First-principles data

## Ru(0001)-supported Cu5 cluster, putative global minimum, unreacted with the surface
RPBE results
remark: the same calculation in r2SCAN+rVV10 missed its lab check
binding energy per atom against isolated adatoms (positive if bound): 0.20 eV
energy to detach one atom as an isolated adatom: 0.32 eV
energy per atom relative to the bulk metal: 0.05 eV
binding energy per atom against free atoms (positive if bound): 2.98 eV
energy to split into adsorbed clusters of 3 and 2 atoms: 0.42 eV